Simulation summary

With BEEF-vdW on rev-vdW-DF2 geometries, we obtain for an ordered monolayer of the thiol C11H24S (R-SH → RS* + ½ H2, R = undecyl) on clean ruthenium (0001) surface (3.97 × 10¹⁴ molecules/cm², 1 per cell) (remark: not checked against measurements) a reaction energy per molecule (from the uncoated surface and the gas, negative if favourable) of -2.44 eV and a work function of the uncoated surface of 5.23 eV.
Calculations on gaseous Ta(NMe2)2⁺ (singlet, cation of: bis(dimethylamido)tantalum) with ωB97X-D3(BJ) (remark: a ground state's spin is unsure) yield a zero-point energy of 4.489 eV.
Calculations on an O atom (bonded to 1 In, 1 Ga and 1 Zn at 1.80 to 2.09 Å) in amorphous InGaZnO4 cooled from the melt at 3 K/ps (undefected host, quenched structure no. 2) with LAK on r2SCAN geometries (remark: such values missed their lab check; a learned potential made the glass) yield a quadrupole coupling C_Q of ¹⁷O of 4.03 MHz.
With transition-state theory on r2SCAN+rVV10, we obtain for the reaction [C6H5N]H* + Hf(OtBu)4 → [C6H5N]Hf(OtBu)3* + tBuOH (Hf(OtBu)4 = tetrakis(tert-butoxo)hafnium) at a full inhibitor layer of aniline (bound by aniline + OH* → C6H6N* + H2O; 4.2 per nm²) on OH-terminated amorphous HfO2 (6.7 OH nm⁻²) (10 Pa gas pressure, 1.19 nm² cell) (remark: not checked against measurements; crowded by its periodic images; from a constrained structure, not a true saddle; one patch of a glass that a learned potential made; the products lie above the transition state; with estimated vibrations) a log10 of the prefactor of the reaction from the adsorbed state in s⁻¹ (250 °C) of 8.8 and a log10 of the rate constant of the reaction from the adsorbed state in s⁻¹ (250 °C) of -18.3.
With DFT (LDA), we obtain for tetragonal (P42/nmc) Hf0.5Zr0.5O2 with Co on 6.25% of the cation sites and compensating vacancies on 3.12% of the O sites (stress-free, one quasi-random Hf15Zr15Co2O62 cell) (remark: the same calculation in r2SCAN+rVV10 missed its lab check) an energy relative to the polar Pca21 phase of -8.6 meV per formula unit.
With harmonic transition-state theory on RPBE//rev-vdW-DF2, we obtain for the conversion of adsorbed C2H5 and adsorbed oxygen into adsorbed C2H4 and adsorbed OH on Ir(211) a log10 of the forward rate constant in s⁻¹ (200 °C, per site at unit coverages) of -1.7, a log10 of the forward rate constant in s⁻¹ (300 °C, per site at unit coverages) of 0.8, a log10 of the forward rate constant in s⁻¹ (400 °C, per site at unit coverages) of 2.6 and a log10 of the backward rate constant in s⁻¹ (300 °C, per site at unit coverages) of -1.5.
With RPBE, we obtain for Ti_Al at the Σ3 (112)[1-10] STGB in CsCl-type RhAl (one solute per 0.87 nm² of boundary area) (remark: not checked against measurements) a segregation energy from a substitutional site in bulk RhAl (negative if bound) (most stable site) of -0.19 eV.
With r2SCAN+rVV10, we obtain for the reaction Mo(CO)6 → Mo(CO)5* + CO (neutral ligand's displacement) on β-Si3N4(0001) bearing 6.0 NH2 groups and 6.0 NH groups per nm² (slab model with a 1.50 nm² lateral cell) a length of the new Mo-N bond in the product of 2.39 Å.